Q: What does HSE12 give for a Fe_{Ca} center in orthorhombic CaTi2O4 [Cmcm] (1-in-6 replacement)?
A: The net spin magnetisation per cell is 4 Bohr magnetons and the largest local magnetic moment (spin contribution) is 3.608 Bohr magnetons.